With HSE06, we obtain for Li$_2$HgSiO$_4$ [I-42m, no. 121] a computed band gap of 2.74 eV.